With TASK, we obtain for MgAlB$_{4}$ (P6/mmm) a mean density of states in a window of roughly ±0.2 eV centred on E$_{F}$ of 0.099 states/eV per atom.

Calculations on a film with its surfaces parallel to the (100) planes of IrSn$_{4}$ (ca. 13 Å thick, outermost tin exchanged for lead) with DFT (r2SCAN) (remark: doubtful) yield a mean density of states in a window of roughly ±0.2 eV centred on E$_{F}$ of 0.527 states/eV per atom.

With hybrid DFT (HSE06), we obtain for the (11-20) surface of In2PAs (P-6m2) (3.9 Å film) (remark: doubtful) a mean density of states in a window of roughly ±0.2 eV centred on E$_{F}$ of 0.383 states/eV per atom.

Calculations on the (110) facet of Rh$_{8}$Cu (I4/mmm) (11.3 Å thick) with DFT (PBEsol) yield a mean density of states in a window of roughly ±0.2 eV centred on E$_{F}$ of 1.696 states/eV per atom.

Calculations on YPd$_{5}$Al$_{2}$ (I4/mmm) with BEEF-vdW yield a mean density of states in a window of roughly ±0.2 eV centred on E$_{F}$ of 0.281 states/eV per atom.

Calculations on the (11-20) surface of Ta2CN (P-6m2) (8.9 Å film) with BEEF-vdW yield a mean density of states in a window of roughly ±0.2 eV centred on E$_{F}$ of 0.491 states/eV per atom.

Calculations on the (001) facet of MgY$_{2}$ (Cmcm) (10.8 Å thick) with r²SCAN+D3(BJ)-ATM yield a mean density of states in a window of roughly ±0.2 eV centred on E$_{F}$ of 1.373 states/eV per atom.

With hybrid DFT (HSE06), we obtain for Y3PtIn5 (P-62m) a mean density of states in a window of roughly ±0.2 eV centred on E$_{F}$ of 0.231 states/eV per atom.

Calculations on NbRu$_{3}$Ni$_{2}$Al$_{4}$ (Amm2) with DFT (r2SCAN) yield a mean density of states in a window of roughly ±0.2 eV centred on E$_{F}$ of 0.477 states/eV per atom.

Calculations on NbMo$_{2}$ (P$\bar{3}$m1) with DFT (PBEsol) yield a mean density of states in a window of roughly ±0.2 eV centred on E$_{F}$ of 0.579 states/eV per atom, a shear modulus (VRH average) of 106.3 GPa, an isotropic Young's modulus in the Voigt–Reuss–Hill (VRH) scheme of 278.9 GPa, a single-crystal elastic constant C11 of 382.0 GPa, a single-crystal elastic constant C12 of 167.3 GPa and a single-crystal elastic constant C13 of 191.4 GPa.

With DFT (r2SCAN), we obtain for the (001) surface of AuSnSb (Pbca) (13.1 Å film) a mean density of states in a window of roughly ±0.2 eV centred on E$_{F}$ of 0.271 states/eV per atom.

With DFT (r2SCAN), we obtain for SrLaZn$_{2}$Si$_{2}$ (P$\bar{3}$m1) a mean density of states in a window of roughly ±0.2 eV centred on E$_{F}$ of 0.368 states/eV per atom.

With optPBE-vdW, we obtain for the (100) facet of Pd$_{6}$CuAs (I4/mmm) (10.1 Å thick) a mean density of states in a window of roughly ±0.2 eV centred on E$_{F}$ of 0.730 states/eV per atom.

Calculations on the (110) facet of Ca$_{3}$MgIn$_{4}$ (P4/mmm) (5.3 Å thick) with DFT (PBEsol) (remark: doubtful: the cells may differ in a second way, such as a distortion that only some of them made, so their differences needn't come from the stated change) yield a mean density of states in a window of roughly ±0.2 eV centred on E$_{F}$ of 0.548 states/eV per atom.

With hybrid DFT (HSE06), we obtain for the (100) surface of Zr2TiGa2 (P4/mbm) (7.0 Å film) a mean density of states in a window of roughly ±0.2 eV centred on E$_{F}$ of 0.446 states/eV per atom, a spin polarization near the Fermi level of -10.52 % and a highest spin moment of any atom of 1.266 μ_B.

Calculations on the (101) facet of U$_{2}$SbN$_{2}$ (I4/mmm) (3.6 Å thick) with HISS yield a mean density of states in a window of roughly ±0.2 eV centred on E$_{F}$ of 0.208 states/eV per atom, a spin polarization near the Fermi level of 55.96 % and a highest spin moment of any atom of 1.478 μ_B.